RuPd2NiGe2 (P-4m2), +1.5% uniaxial strain along [001], other dimensions held | PET-OMat-S (machine-learned potential) (remark: without LO-TO splitting) | highest optical phonon frequency at Γ 260 cm-1
rhombohedral Ca<sub>3</sub>Sb<sub>2</sub>S<sub>4</sub>Te<sub>2</sub> (R-3m, #166), under biaxial strain of +1.5% in the (0001) plane | r2SCAN+D3(BJ) | unit-cell parameter a 4.138 Å | cell parameter along the c axis 59.11 Å | density ρ 4.247 g/cm3 | average nearest-neighbour interatomic distance 2.895 Å | shortest Ca nearest-neighbour distance 2.853 Å | distance from Ca to its farthest first-shell neighbor 2.872 Å
tetragonal WMo<sub>2</sub>Pt (P4<sub>2</sub>/mmc, #131), cell parameters taken from TiMo<sub>2</sub>Pt | HSE06 | calculated E<sub>g</sub> 0.00 eV
monoclinic YAgPb<sub>2</sub>S<sub>4</sub> (P2/m, #10) | HSE06 | calculated lowest direct bandgap 1.942 eV
tetragonal Mg<sub>2</sub>Cd<sub>2</sub>ZnS<sub>5</sub> (I-4m2, #119) | r²SCAN | formation energy from the elements -1.18 eV per atom
LuGeS (P4/nmm) | r²SCAN | unit-cell parameter a 3.706 Å | cell parameter along the c axis 8.598 Å | density ρ 7.866 g/cm3 | average nearest-neighbour interatomic distance 2.683 Å | mean Ge–neighbor distance (4 nearest neighbors) 2.620 Å
orthorhombic CoBiSe (Pmn2<sub>1</sub>, #31) | r²SCAN | lowest zone-center optical phonon frequency (negative if imaginary) 85.86 cm-1
rhombohedral Li<sub>2</sub>NbSbO<sub>6</sub> (R-3, #148) | GGA-PBEsol | conduction-band effective mass 0.73 m_e